Calculated properties

formula, space group, case, functional, remark, result
stibnite Sb2S3, -, "Ta on the Sb site (TaSb), 4c Wyckoff site, 5 S neighbors, mean distance 2.70 Å", HSE06, a lower state may be missing, highest stable defect charge state 2 e
zircon (ZrSiO4), -, Na on the Zr site (NaZr), r2SCAN with HSE06 band edges, -, highest stable defect charge state 1 e; lowest stable net charge -3 e
GaInZnO4, "R3m, rhombohedral", Sr on the In site (SrIn), r2SCAN with HSE06 band edges, this method missed its lab check, highest stable defect charge state 1 e
ordered In0.25Al0.75As, "P-43m, cubic", "Zn on the In site (ZnIn), alloy with an ordered atomic arrangement", DD-RSH-CAM, this method missed its lab check, highest stable defect charge state 0.00 e; lowest stable net charge -1 e
cadmoselite (CdSe), -, Fe at an interstitial site (Fe_i), r2SCAN+rVV10 with HSE06 band edges, a lower state may be missing; a further charge may be stable, highest stable defect charge state 2 e; lowest stable net charge 0.00 e
BiSbTe3, P2/m, "Ge on Te's site, an ordered alloy, on the 2n site with 1 Sb + 2 Bi neighbours at a mean 3.04 Å", r2SCAN+rVV10 with HSE06 band edges, a further charge may be stable; this method missed its lab check, highest stable defect charge state 0.00 e; lowest stable net charge -2 e
3C-GaP, -, Re on the Ga site (ReGa), r2SCAN with HSE06 band edges, -, highest stable defect charge state 1 e
hexagonal La2O3, P-3m1, Fe on La's site, DD-RSH-CAM, a further charge may be stable; this method missed its lab check, highest stable defect charge state 3 e; lowest stable net charge -3 e
ordered Mg0.75Cd0.25Te, "P-43m, cubic", "Er on the Cd site (ErCd), alloy with an ordered atomic arrangement", r2SCAN+rVV10 with HSE06 band edges, this method missed its lab check, highest stable defect charge state 1 e; lowest stable net charge 0.00 e
B-Nb2O5, "C2/c, monoclinic", Ba on the Nb site (BaNb), DD-RSH-CAM, -, highest stable defect charge state 3 e; lowest stable net charge -3 e
ordered In0.125Al0.875N, "Cm, monoclinic", "Be on the Al site (BeAl), chemically ordered alloy, 4b site, 4 N neighbors, mean bond length 1.89 Å", HSE06, a further charge may be stable; not checked against measurements, highest stable defect charge state 1 e
luzonite Ga3AlAs4, P-43m, "interstitial P, an ordered alloy", r2SCAN with HSE06 band edges, a lower state may be missing, highest stable defect charge state 1 e; lowest stable net charge -1 e
As2Se3, "C2/m, monoclinic", Co at an interstitial site (Co_i), HSE06, a lower state may be missing; this method missed its lab check, highest stable defect charge state 2 e
ordered Ga0.875Al0.125As, "F-43m, cubic", "Ca on the Ga site (CaGa), ordered-alloy host, Wyckoff position 24g, coordinated by 4 As atoms (mean bond length 2.46 Å)", HSE06, not checked against measurements, highest stable defect charge state 0.00 e; lowest stable net charge -1 e
rock-salt PbSe, "Fm-3m, cubic", F at an interstitial site (F_i), HSE06, a lower state may be missing; this method missed its lab check, highest stable defect charge state 0.00 e; lowest stable net charge -1 e
α-Ga2O3, -, Gd on the Ga site (GdGa), DD-RSH-CAM, a further charge may be stable, highest stable defect charge state 1 e